P21/c monoclinic phase of ZrO2 with La dopants at 6.25% of cation sites and charge-neutralizing O vacancies at 1.56% of sites, in-plane cell vectors of the polar phase's (001) plane scaled by -3% biaxial strain, own orientation of lowest energy, one special quasi-random Zr30La2O63 cell by r2SCAN+rVV10 (remark: not checked against measurements) → total energy difference with respect to the Pca2_1 ferroelectric film -0.2 meV per formula unit
Pca2₁ ZrO2 with 6.25% Ba on cation sites, compensated by vacancies on 3.12% of O sites, in-plane cell vectors of the polar phase's (001) plane scaled by 0% biaxial strain, own orientation of lowest energy, one special quasi-random Zr30Ba2O62 cell by r2SCAN+rVV10 (remark: not checked against measurements) → total energy difference with respect to the Pca2_1 ferroelectric film 0.0 meV per formula unit